Compound  Space group  Theory  Result
MgAl10O16  R3m, #160  r2SCAN  E(VB) − E(VB−1) 0.08 eV
FeRuPtGa  F-43m, #216  r2SCAN  electron occupation of the 4s subshell per gallium atom 1.2; centre of gravity of the occupied Ga 4s states with respect to the Fermi energy -8.19 eV; electron occupation of the 4p subshell per gallium atom 2.4; centre of gravity of the occupied Ga 4p states with respect to the Fermi energy -4.81 eV
Sr2RhPdBi4  Amm2, #38  r2SCAN+rVV10  400–700 nm absorption cross section per volume of a sphere in water in the small-particle limit 21 μm²/μm³; 700–1350 nm absorption cross section per volume of a sphere in water in the small-particle limit 6.9 μm²/μm³
YMgGe  I4/mmm  r2SCAN  dip position in the reflection spectrum 410 nm; reflectance at the local minimum of the reflection spectrum 39 %